Calculated properties

MgPd2Au (space group Fm-3m) was studied in DFT-r2SCAN, where its Fermi-level DOS including spin-orbit effects equals 0.20 per eV per atom.

InBa$_{3}$N (space group C2/m, No. 12) was studied in r2SCAN+rVV10, where its B$_{0}$ equals 21 GPa.

Within r2SCAN+U, CrSmO$_{4}$ (space group I4$_{1}$22, No. 98) is found to have a Curie temperature excluding 4f moments of 33 K, a MFA critical temperature neglecting the 4f magnetic moments of 46 K, a Curie–Weiss temperature excluding 4f moments of 46 K, a bandwidth of the spin-wave dispersion of 46 meV, a spin-wave stiffness of 77 meV Å² and an A$_{ex}$ of 0.37 pJ/m.

Within r2SCAN+rVV10, In$_{2}$Hg$_{2}$ClF (space group Pmc2$_{1}$, No. 26) is found to have a σ$_{abs}$/V for a small spherical nanoparticle in water at λ = 400–700 nm of 14 μm²/μm³ and a σ$_{abs}$/V for a small spherical nanoparticle in water at λ = 700–1350 nm of 2.8 μm²/μm³.

Within r2SCAN+U shifted to the HSE06 gap, TaMnO$_{5}$ (space group Pnma, No. 62) is found to have a static refractive index n(0) of 2.17, an electronic dielectric constant of 4.73, a real refractive index (589 nm) of 2.32, a long-wavelength refractive-index anisotropy of 0.055, a refractive-index anisotropy at 589 nm of 0.079 and an Abbe number V$_{d}$ of 8.7.

GaZn$_{2}$PtSc$_{4}$ (space group R$\bar{3}$m, No. 166) was studied in DFT-r2SCAN, where its elastic constant C$_{11}$ equals 179 GPa, its elastic constant C$_{12}$ equals 63.1 GPa, its elastic constant C$_{13}$ equals 50.3 GPa, its elastic constant C$_{33}$ equals 198 GPa, its elastic constant C$_{44}$ equals 46.7 GPa and its elastic constant C$_{14}$ equals -21.8 GPa.

Within DFT-r2SCAN, Ni$_{2}$Fe (space group C2/m, No. 12) is found to have a Fe 3d orbital occupancy per atom of 6.6, a mean energy of the filled iron 3d states measured from the Fermi level of -3.57 eV, a Ni 3d orbital occupancy per atom of 8.8 and a mean energy of the filled nickel 3d states measured from the Fermi level of -2.47 eV.

Within r2SCAN+U, Cr$_{2}$MnAsO$_{8}$ (space group Cmmm, No. 65) is found to have a calculated bandgap energy of 0.00 eV.

Within DFT-r2SCAN, Sc3Pt2Au (space group P4/mmm) is found to have a mean net atomic charge of Sc from Bader analysis of 1.68 e, a mean net atomic charge of Pt from Bader analysis of -1.76 e and a mean net atomic charge of Au from Bader analysis of -1.51 e.

Within DFT-r2SCAN, Rh$_{6}$MnCr$_{2}$ (space group C2/m, No. 12) is found to have a net magnetic moment μ of 0.00 Bohr magnetons per atom.

Within r2SCAN+U, CsFeSe$_{2}$O$_{8}$ (space group P$\bar{3}$m1, No. 164) is found to have a ρ of 3.63 g cm⁻³.

BaRh4B4 (space group P42/n) was studied in DFT-r2SCAN, where its average imaginary part of the interband relative permittivity (800–2500 nm) equals 24.

Within r2SCAN+rVV10, NdTlP$_{2}$S$_{7}$ (space group P2$_{1}$/c, No. 14) is found to have an electron m* at 6° relative to [101] of 1.4 m₀, an electron effective mass along [010] of 3.3 m₀ and an electron m* at 9° relative to [10$\bar{1}$] of 4.8 m₀.

Within r2SCAN+rVV10, CrRb$_{4}$S$_{4}$ (space group P4$_{2}$/nmc, No. 137) is found to have a m$_{h}$* (ab plane) of 3.6 m₀ and a m$_{h}$* along c of 6.6 m₀.

Within r2SCAN+rVV10, SmAg(C2O4)(SO4)·2H2O (space group No. 14) is found to have an average Bader volume of Ag of 21.2 Å³, an average Bader volume of Sm of 14.4 Å³, an average Bader volume of H of 1.7 Å³, an average Bader volume of C of 4.3 Å³, an average Bader volume of S of 3.4 Å³ and an average Bader volume of O of 14.3 Å³.

Within DFT-r2SCAN, Ir$_{2}$Rh$_{6}$Ni (space group P$\bar{1}$, No. 2) is found to have a volume per atom of 13.6 Å³ per atom.